DFT results

ωB97M-V//ωB97X-D3(BJ) predicts that gaseous Sn(O)Me2 (name: dimethyloxotin) (remark: not checked against measurements; the ion is at best metastable) has an adiabatic ionization energy (AIE) of 8.13 eV. PBEsol (partly with r²SCAN force constants) + T-matrix and Boltzmann transport predicts that Li on C's site in C (Fd-3m) (charge +1, 2 unpaired electrons, Li relaxed off the site, no free-carrier scattering) (remark: the same calculation in r2SCAN missed its lab check on dopants that give free carriers; leaves out scattering by the defect's spin or reorientation; from a small supercell, whose images affect the defect strongly; rough, as a distortion around the defect is nearly unstable) has a threshold defect concentration (10% decrease in lattice thermal conductivity κ_lat, 300 K) of 1.7e+18 cm⁻³ and a threshold defect concentration (50% decrease in lattice thermal conductivity κ_lat, 300 K) of 2.3e+19 cm⁻³. binary-encounter-Bethe (BEB) theory on Hartree-Fock orbitals with an ωB97M-V threshold gives gaseous ZrF4(NH3) (name: amminetetrafluorozirconium) (remark: not checked against measurements; Hartree-Fock's electronic state may differ from DFT's) a total cross section for ionization by electron impact at 200 eV of 8.79 Å², a total cross section for ionization by electron impact at 500 eV of 5.80 Å² and a total cross section for ionization by electron impact at 1000 eV of 3.69 Å². DFT (r2SCAN) predicts that the carbon impurity at a Σ13 (510)/[001] symmetric tilt grain boundary in face-centered cubic copper (solute coverage of 1.02 nm⁻²) (remark: this method missed its lab check) has a ΔE_seg of the lowest-energy segregation site vs. the most stable bulk Cu site (negative = favourable) of -1.01 eV. ωB97M-V//PBE0-D3(BJ) predicts that the gas-phase reaction HfCl3(NEtMe) → HfCl3(NHMe) + C2H4 (remark: not checked against measurements) has a one-step activation enthalpy at 298 K of 328.5 kJ/mol, a one-step Gibbs energy of the transition state relative to the reactants at 298 K and 1 bar of 328 kJ/mol, a one-step Gibbs energy of the transition state relative to the reactants at 500 K and 1 bar of 329 kJ/mol and a one-step Gibbs energy of the transition state relative to the reactants at 700 K and 1 bar of 329 kJ/mol. transition-state theory on rev-vdW-DF2//r²SCAN+rVV10 gives the reaction SiCl3* + H* → SiCl2* + HCl(g) (elimination from an adsorbed fragment; the group's Cl leaves with the other site's H, and its Si atom bonds to that site) at neighbouring atoms of two dimers in one row (Ge-SiCl3 and Ge-H) on otherwise hydrogen-terminated Si(001) 2x1 surface (surface supercell of 2.36 nm²) (remark: not checked against measurements) a decadic logarithm of the kinetic constant for passing over the barrier, k in s⁻¹, at 400 °C of -4.6, a decadic logarithm of the kinetic constant for passing over the barrier, k in s⁻¹, at 600 °C of -0.4, a decadic logarithm of the kinetic constant for passing over the barrier, k in s⁻¹, at 800 °C of 2.3 and a decadic logarithm of the kinetic constant for passing over the barrier, k in s⁻¹, at 1000 °C of 4.1. RPBE predicts that the fcc Al grain boundary (Σ13, symmetric tilt, rotation axis [001], GB plane (510)) (remark: the same calculation in r2SCAN missed its lab check) has a grain boundary formation energy of 0.501 J/m². ωB97X-D3(BJ) predicts that gaseous AsH2(OEt)⁻ (doublet, anion of: ethoxyarsine) (remark: the ion is at best metastable) has a Hirshfeld charge of the arsenic atom of -0.27 e, a Hirshfeld charge on each terminal H atom bonded to the central As of -0.07 e, a Hirshfeld charge of the OEt ligand of -0.60 e, an unpaired spin population on arsenic from Hirshfeld analysis of 0.72, a Hirshfeld Nα − Nβ for each terminal H on the central As of 0.03 and an OEt Hirshfeld spin population of 0.23. DFT (r2SCAN) gives an O atom (bonded to 1 In, 1 Ga and 1 Zn; 3.07 Å from the defect) at interstitial H (charge -1; as H on metal; nearest metals Zn at 1.7 Å, Ga at 1.8 Å, Zn at 2.2 Å, Ga at 2.9 Å and Ga at 3.1 Å) in amorphous InGaZnO4 of low density (5.53 g/cm³) (remark: not checked against measurements; a learned potential made the glass; usually not the lowest form at this charge; without the cell's charged background, about 0.2 eV higher per unit of positive charge; with the core hole its sign may differ) an initial-state O 1s core-level shift (CLS) from the mean O binding energy in the defect-free film of -0.15 eV and an initial-state oxygen 1s core-electron binding energy minus that of the same atom without the defect of -0.15 eV. transition-state theory on optB88-vdW//r²SCAN+rVV10 gives MoCl5 adsorbed on a full inhibitor layer of butylphosphonic acid (bound by BuPO3H2 + OH* → PC4H10O3* + H2O; 4.7 per nm²) on OH-terminated amorphous Ta2O5 (4.7 OH nm⁻²) (supercell area of 1.27 nm²) (remark: not checked against measurements; one patch of a glass that a learned potential made; the slab has a lower form; with estimated vibrations) an Arrhenius activation energy of molecular desorption at 400 °C of 0.66 eV, a base-10 logarithm of the rate constant for desorption of the intact molecule in s⁻¹ at 250 °C of 10.2, a base-10 logarithm of the rate constant for desorption of the intact molecule in s⁻¹ at 400 °C of 11.6 and a base-10 logarithm of the rate constant for desorption of the intact molecule in s⁻¹ at 550 °C of 12.5. DFT (r2SCAN) predicts that carbon on a silicon site at a coherent twin boundary (CTB) on (111) in SiC (F-43m) (twinned by rotation, not reflection, net charge 0) (remark: not checked against measurements) has a segregation energy at the site closest to the fault plane (negative = bound) of 0.033 eV, a minimum segregation energy among sites near the fault, negative if attractive of -0.019 eV and a Δγ per 1% of sites (dilute random solution estimate) of -0.4 mJ/m². RPBE//rev-vdW-DF2 gives CHOH adsorbed on Ru(10-11) (remark: the same calculation in rev-vdW-DF2 missed its lab check; some starts fell apart, so it may be short-lived) a formation energy taking CH4(g), H2O(g) and H2(g) as reference states of 1.71 eV. a collision-limit estimate on ωB97M(2)//PBE0-D3(BJ) gives the gas-phase reaction Sr(thd)2 → Sr(thd) + thd (thd: 2,2,6,6-tetramethyl-3,5-heptanedionato) (remark: not checked against measurements) a common logarithm of an upper bound on the high-pressure-limit rate constant in s⁻¹ at 200 °C of -32.8, a common logarithm of an upper bound on the high-pressure-limit rate constant in s⁻¹ at 300 °C of -23.3 and a common logarithm of an upper bound on the high-pressure-limit rate constant in s⁻¹ at 400 °C of -16.6. TASK predicts that an O vacancy–NH complex near the amorphous SiO2/amorphous InGaZnO4 interface (model 2) (within non-crystalline InGaZnO4, 2.3 Å from interface no. 1) (remark: one site in one model; the glass itself may hold the carrier; the passivant doesn't stay bonded at the defect; includes a wider rearrangement of the stack; an unsure charge correction; the same calculation in HSE06 missed its lab check) has a thermodynamic charge-state transition energy (+3/+2) measured from the valence band top of amorphous InGaZnO4 of 0.71 eV. scalar-relativistic r²SCAN gives an isolated system of one neutral silver atom and one neutral gold atom (lowest-energy electronic solution found, classical scattering integral over the repulsive part of the pair potential, energy as ECM) (remark: not checked against measurements) a momentum transfer cross-section σmt at a collision energy of 100 eV of 5.58 Å², a momentum transfer cross-section σmt at a collision energy of 300 eV of 3.66 Å², a momentum transfer cross-section σmt at a collision energy of 1000 eV of 2.11 Å² and a momentum transfer cross-section σmt at a collision energy of 3000 eV of 1.19 Å². harmonic transition-state theory on rev-vdW-DF2 gives CH3CHCHC* → CH3CCHC* + H* on Ni(111) (remark: this method missed its lab check on barriers) a decadic logarithm of the forward rate coefficient in s⁻¹ at 200 °C of 8.8, a decadic logarithm of the forward rate coefficient in s⁻¹ at 300 °C of 9.6, a decadic logarithm of the forward rate coefficient in s⁻¹ at 400 °C of 10.2 and a log10 of the site-normalized backward rate constant in s⁻¹ at unit coverages, 300 °C of 8.6. DFT (r2SCAN) gives Ni solute at the fcc Rh Σ5 (001) twist grain boundary (solute concentration at the boundary of 1 atom/0.72 nm²) (remark: this method missed its lab check) a segregation energy at the preferred site with respect to the substitutional position in bulk Rh (negative = exothermic) of -0.15 eV. PBEsol on rescaled r²SCAN geometries (VASP) predicts that the Au vacancy at the intrinsic stacking fault on (111) in Au (Fm-3m) (relative to its site in the bulk) (remark: not checked against measurements) has an E_seg (hexagonal stacking, 1.2 Å from the fault midplane) of 0.077 eV, an E_seg (cubic stacking, 3.6 Å from the fault midplane) of 0.041 eV and an E_seg (cubic stacking, 6.0 Å from the fault midplane) of 0.018 eV. r²SCAN+rVV10//rev-vdW-DF2 predicts that CH3(a) → CH2(a) + H(a) on NiSi(111)-Ni/Si (remark: not checked against measurements) has a reaction energy with each species adsorbed separately of 0.06 eV. HSE06 on r²SCAN+rVV10 geometries predicts that the monoclinic polymorph of HfO2 (space group P21/c) (coherent with the (011) plane of the polar phase at +1% biaxial strain, in its own most stable orientation) (remark: not checked against measurements) has a calculated bandgap of 5.79 eV. r²SCAN+rVV10 predicts that Dy-substituted polar orthorhombic Hf0.5Zr0.5O2 with Dy on 6.25% of cation sites and 1.56% of the O sites vacant to compensate it (cell and ions relaxed to zero stress, single Hf15Zr15Dy2O63 SQS cell) has an effective coordination number around Dy of 6.4, an average length of bonds to Dy of 2.270 Å, an effective coordination number around Hf of 6.7, an average length of bonds to Hf of 2.131 Å, an effective coordination number around Zr of 6.6 and an average length of bonds to Zr of 2.142 Å. ωB97M-V//PBE0-D3(BJ) predicts that the gas-phase reaction IrCp(CO)2 + NH3 → Ir(NH2)(CO)2 + CpH (remark: not checked against measurements; the saddle lies below the separated products; the barrier from the reactants' complex may be much higher) has an enthalpy of activation, ΔH‡, at T = 298 K for a single step, with separated reactants as the zero of enthalpy of 130.0 kJ/mol, a single-step Gibbs energy of the transition state relative to separated reactants at 298 K and 1 bar of 176 kJ/mol, a single-step Gibbs energy of the transition state relative to separated reactants at 500 K and 1 bar of 208 kJ/mol and a single-step Gibbs energy of the transition state relative to separated reactants at 700 K and 1 bar of 240 kJ/mol. rev-vdW-DF2 on r²SCAN+rVV10 geometries predicts that the reaction Si-C + H2O → Si-OH + H-C of one molecule with one Si-C bond in hydrogenated amorphous silicon carbonitride (SiCN:H) with 21% H (modelled as Si46N32C26H28) (at one 1.9 Å bond picked as typical, with the attacked Si bonded to 2 N and 2 C, and the leaving C to 2 H and 2 Si at angles of 107°, 110° and 112° to the bond) (remark: barely checked against measurements; the glass is a bond-switching model; other bonds change too; this glass's gap and easiest reactions may be those of defects; probably about 0.2 eV too low, to judge by coupled cluster on molecules; includes the molecule's move from another atom, where it may react more easily) has a transition-state energy above the molecule's lowest state beside the bond of 1.56 eV. ωB97M-V//ωB97X-D3(BJ) gives the gas-phase dissociative ionization e⁻ + GaH3(PMe3) → GaH2(PMe3)⁺ + H + 2 e⁻ (remark: not checked against measurements) a thermochemical threshold Eth(0 K) of 8.67 eV. r²SCAN + Landauer transport gives tin incorporated on the aluminum sublattice at the Σ5 (310) symmetric tilt grain boundary about [001] in CsCl-type NiAl (solute coverage of 3.86 nm⁻²) (remark: this method missed its lab check on pure metals' clean boundaries; may not be converged) a RA_doped − RA_clean of 0.131 fΩ m², a RA of 0.705 fΩ m², a ⟨R⟩, average electron reflection probability of 41.4 % and an area-normalised Landauer conductance, G/A of 0.5867 ×10¹⁵ S/m². scalar-relativistic r²SCAN gives an isolated system of one neutral vanadium atom and one neutral iron atom (spin treatment: unrestricted, state: lowest found) a number of excess majority-spin electrons at a distance of 0.2 Å of 5, a number of excess majority-spin electrons at a distance of 0.25 Å of 1, a number of excess majority-spin electrons at a distance of 0.3 Å of 1, a number of excess majority-spin electrons at a distance of 0.35 Å of 1, a number of excess majority-spin electrons at a distance of 0.4 Å of 1 and a number of excess majority-spin electrons at a distance of 0.45 Å of 3. HSE06 ΔSCF on r²SCAN geometries predicts that the nitrogen-hydrogen pair (N(Ge)–H(i)) in diamond-cubic Ge (Fd-3m) (at the measured lattice, charge 0, atom: Ge with 3 Ge at 2.42 to 2.43 Å and 1 N at 3.10 Å, 2.0 Å from the defect) (remark: such values missed their lab check; one k-point can split like atoms by about 0.3 eV) has a Ge 2p core-level binding energy shift from the defect-free crystal of -0.92 eV. LAK on r²SCAN geometries predicts that an In atom (bonded to 6 O at 2.08 to 2.50 Å) in amorphous phase of In-Ga-Zn-O with 2:1:2 cation stoichiometry (pristine, quenched model 3) (remark: such values missed their lab check, which had only other elements; a learned potential made the glass) has a ¹¹⁵In nuclear quadrupole coupling constant (C_Q) of 209 MHz. DFT (r2SCAN) predicts that the scandium osmium carbide Sc3OsC4 (Immm) (r2SCAN-relaxed structure, a < b < c) has a G/A (ballistic) across (111) of 0.454 ×10¹⁵ S/m². rev-vdW-DF2//r²SCAN+rVV10 gives the etch reaction NiCl2(s) + 2 HNMe2(g) → Ni(NMe2)2(g) + 2 HCl(g) of bulk NiCl2 (R-3m) (remark: only r2SCAN+rVV10 has a lab check's verdict; its electronic state is in doubt) a total reaction energy per atom removed of 3.05 eV. ωB97X-D3(BJ) predicts that gaseous MoCp2(OMe)2 (name: bis(cyclopentadienyl)dimethoxomolybdenum) has an oxygen–molybdenum–oxygen angle of 80 °. ωB97M-V/SMD//B3LYP-D4 gives the oxidation of the Ge–H bond in the SiGe cluster model Ge(SiH3)3–H by HO2⁻ in water (3 extra explicit waters, c(etchant) = 1 mol/L, oxidation in one step) (remark: this method missed its lab check) a G_rel of the reactant complex (RC) at 25 °C, with the infinitely separated reactants set to zero of 23.7 kJ/mol and a Gibbs free energy of the product complex relative to the separated reactants at 25 °C of -325.4 kJ/mol.